Calculated properties

DFT-LDA run on (0001)-oriented GaInO3 surface (space group R-3), 14.1 Å thick film finished: theoretical smallest direct gap = 1.648 eV [experimental value: bulk GaInO3 (β-Ga2O3 type, C2/m): band gap = 3.3 eV (approximate)]
RPBE run on (11-20)-oriented AlInSb2 surface (space group P3m1), 11.2 Å thick film (remark: doubtful: it includes the strain energy of another functional's geometry) finished: surface energy = 0.26 J/m2
PET-OMAD-S (machine-learned potential) run on SnGeSi4 (space group Imm2) finished: bulk modulus = 73 GPa
DFT (PBEsol) run on CoNiSi2 (space group P21), (001) surface, 13.3 Å film finished: work function = 4.83 eV